DFT results

We ran r2SCAN+rVV10 on amorphous Hf-Si-Al-O-N (cation ratio Hf:Si:Al = 40:34:26, N/(N+O) = 0.5) (remark: a learned potential made the glass) and found that its harmonic specific heat at 500 K is 0.470 J/(g K) and its harmonic specific heat at 600 K is 0.494 J/(g K).
When amorphous Ga₀.₅Zn₀.₅Ox is calculated with r2SCAN+rVV10 (remark: a learned potential made the glass), the density is 5.32 g/cc.
When amorphous Ta39Nb31Hf18Ge12 oxide is calculated with r2SCAN+rVV10 (remark: a learned potential made the glass), the harmonic specific heat at 500 K is 0.412 J/(g K) and the harmonic specific heat at 600 K is 0.428 J/(g K).
We ran r2SCAN+rVV10 on amorphous hafnium silicon oxide (Si/(Hf+Si) = 0.42) (remark: a learned potential made the glass; this method failed its lab check; its conductivities tend to be low) and found that its κAF at 100 K is 0.331 W/m·K, its κAF at 150 K is 0.447 W/m·K, its κAF at 200 K is 0.533 W/m·K, its κAF at 250 K is 0.597 W/m·K, its κAF at 400 K is 0.710 W/m·K and its κAF at 500 K is 0.749 W/m·K.